First-principles data

- amorphous SiO2 with 2.1 OSiMe3 and 2.1 OH per nm², etch step (*O)3Si(OH) + HF(g) + H2O(g) → (*O)2SiF(OH) + *OH + H2O(g) (HF breaking the Si-O back bond, with H2O as the proton's relay), at the Si that starts bonded to O at 1.60, O at 1.61, O at 1.62 and O at 1.65 Å, whose 1.61 Å bond breaks, 1.45 nm² cell: HSE06-D3(BJ)//r2SCAN+rVV10 (remark: not checked against measurements; a better way to the gas may need less; one patch of a glass that a learned potential made; one site of one small amorphous model; the product is barely a minimum) E_des of the gaseous product 0.40 eV